When H in an interstitial position in GaAuS2 (space group No. 9) (in the growth that favours it most) is calculated with r2SCAN with HSE06 band edges (remark: further charges may be stable), the formation energy with Fermi level in mid gap is 1.71 eV. We ran r2SCAN with HSE06 band edges on Cu in an interstitial position in SrN2O6 (space group No. 205) (in equilibrium with the phases into which the crystal would decompose) (remark: further charges may be stable) and found that its formation energy with Fermi level in mid gap is 3.15 eV. When F at the O position in C10H14B2CdCl4N2O4 (space group No. 2) (site 2i at 0.2 0.2 0.5, in equilibrium with the phases into which the crystal would decompose) is calculated with r2SCAN+rVV10 with HSE06 band edges (remark: further charges may be stable), the formation energy with Fermi level in mid gap is 0.73 eV. We ran r2SCAN with HSE06 band edges on H in an interstitial position in Na3As-type Li3P (in the growth that favours it most) (remark: further charges may be stable) and found that its formation energy with Fermi level in mid gap is 1.21 eV. We ran r2SCAN with HSE06 band edges on Be on B's site in Ba6SrZr(BO3)6 (space group R-3) (in the growth that favours it most) and found that its formation energy with Fermi level in mid gap is 0.34 eV. When antisite As on the Si sublattice in chalcopyrite BeSiAs2 (in the growth that favours it most) is calculated with r2SCAN with HSE06 band edges, the formation energy with Fermi level in mid gap is 0.82 eV. We ran r2SCAN+rVV10 with HSE06 band edges on C in an interstitial position in tungstenite (WS2) (space group No. 194) (in the growth that favours it most) and found that its formation energy with Fermi level in mid gap is 3.58 eV. We ran r2SCAN+rVV10 with HSE06 band edges on Sb at the Sn position in Sn2CdMgAs4 (space group No. 82) (site 2d at 0 0.5 0.75, in the growth that favours it most) and found that its formation energy with Fermi level in mid gap is 0.54 eV. We ran r2SCAN+rVV10 with HSE06 band edges on a native Ca interstitial in Ca2SrP2 (space group No. 164) (in the growth that favours it most) (remark: further charges may be stable) and found that its formation energy with Fermi level in mid gap is -0.09 eV. When N at the O position in Au2O7Se2 (space group No. 32) (site 4c at 0.12 0.62 0.36, in equilibrium with the phases into which the crystal would decompose) is calculated with r2SCAN+rVV10 with HSE06 band edges, the formation energy with Fermi level in mid gap is 4.43 eV. We ran r2SCAN with HSE06 band edges on Al on Si's site in Cu2HgSiSe3S (space group Cm) (in the growth that favours it most) and found that its formation energy with Fermi level in mid gap is 0.54 eV. We ran r2SCAN with HSE06 band edges on Ga on As's site in wurtzite GaAs (space group P63mc) (in the growth that favours it most) and found that its formation energy with Fermi level in mid gap is 1.18 eV. We ran r2SCAN+rVV10 with HSE06 band edges on Mo vacancy in Mo2Se3S (space group P3m1) (site 1b at 1/3 2/3 0.49, in the growth that favours it most) and found that its formation energy with Fermi level in mid gap is 3.55 eV. We ran r2SCAN+rVV10 with HSE06 band edges on Se at the P position in AsP5 (space group No. 8) (site 2a at 0.26 0 0.14, in the growth that favours it most) and found that its formation energy with Fermi level in mid gap is 1.01 eV. When a native Y interstitial in Y2TeSe2 (space group No. 71) (in the growth that favours it most) is calculated with r2SCAN+rVV10 with HSE06 band edges (remark: further charges may be stable), the formation energy with Fermi level in mid gap is -0.95 eV. We ran r2SCAN with HSE06 band edges on Al vacancy in SrAl2S4 (space group Fddd) (site 32h at 0.08 0.3 0.25, in the growth that favours it most) (remark: further charges may be stable) and found that its formation energy with Fermi level in mid gap is 1.92 eV. When Br at the Se position in AuCuSe4 (space group No. 11) (site 2e at 0.65 0.25 0.07, in the growth that favours it most) is calculated with r2SCAN with HSE06 band edges (remark: further charges may be stable), the formation energy with Fermi level in mid gap is 1.26 eV. When F on O's site in Ga3AlO6 (space group P-1) (site 2i at 0.23 0.33 0.39, in the growth that favours it most) is calculated with r2SCAN with HSE06 band edges (remark: further charges may be stable), the formation energy with Fermi level in mid gap is -0.34 eV. We ran r2SCAN with HSE06 band edges on Li in an interstitial position in Sc2S3 (space group No. 70) (in the growth that favours it most) and found that its formation energy with Fermi level in mid gap is -0.96 eV. When N at the O position in NZP-type RbZr2P3O12 (site 36f at 0.05 0.21 0.2, in the growth that favours it most) is calculated with r2SCAN with HSE06 band edges, the formation energy with Fermi level in mid gap is 1.88 eV. When Li at the Zn position in ZnCaO2 (space group No. 33) (in the growth that favours it most) is calculated with r2SCAN with HSE06 band edges, the formation energy with Fermi level in mid gap is 0.61 eV. When Mg on In's site in SrIn2S4 (space group Fddd) (site 32h at 0.09 0 0.95, in the growth that favours it most) is calculated with r2SCAN+rVV10 with HSE06 band edges (remark: further charges may be stable), the formation energy with Fermi level in mid gap is 0.50 eV. When antisite Te on the S sublattice in SnCdCu2Te3S (space group No. 8) (in the growth that favours it most) is calculated with r2SCAN+rVV10 with HSE06 band edges, the formation energy with Fermi level in mid gap is -0.03 eV. We ran r2SCAN+rVV10 with HSE06 band edges on N at the Te position in pyrite-type MgTe2 (in the growth that favours it most) and found that its formation energy with Fermi level in mid gap is 2.85 eV.